- Ga3NiIr4Y2 (C222), Ge_Ga defect (4-fold site), 1/9 substitution: GGA-PBEsol DOS within ~0.4 eV of E_F 0.663 states/eV per atom
- ordered Hf0.5Ti1.5C (P-3m1), neutral V_Hf defect, 36-site supercell: r2SCAN+SOC DOS within ~0.4 eV of E_F 0.744 states/eV per atom
- (110) AuMoTi2 surface (Fm-3m), thickness t = 6.7 Å: HSE (remark: doubtful: it includes the strain energy of another functional's geometry) surface energy per unit area 2.22 J m⁻²
- Ba2Au5Ag5 (Pmmm), neutral Ba vacancy (next to 12 Ag and 6 Au), 24-atom cell, from the pure elements: optB86b-vdW (remark: doubtful: it includes the strain energy of another functional's geometry) defect formation enthalpy ΔH_f 3.37 eV
- Al5AgTi4 (P4/mmm): EAM (force field) (remark: without LO-TO splitting) top zone-centre optical mode 285 cm⁻¹
- WTi2Ge2 (P4/mbm): r2SCAN+rVV10 DOS within ~0.4 eV of E_F 0.412 states/eV per atom
- Cu2Au3Zr3 (P-62m), Hf_Zr defect, 1/9 substitution: LDA (remark: doubtful: it includes the strain energy of another functional's geometry) ΔE_sub 0.04 eV
- Al3ZrHf12 (P4/mmm), neutral Al_Hf defect (site 2 of 5), 32-atom cell, μ_i = μ_i(pure element): GGA-PBEsol defect formation enthalpy ΔH_f -0.32 eV